crystal	symmetry	system	theory	computed band gap [eV]
Al₃BP₄	Amm2	-	HSEsol	1.56
Ir₂CoAl₃	P4/mmm	-	r2SCAN-L	0.00
SrPdBr₆	R3̄	+2% uniaxial strain along [1-100]	HSE06	1.83
W₂MoCo₃	Pmm2	-2.4% biaxial strain in the (010) plane	HSE06	0.00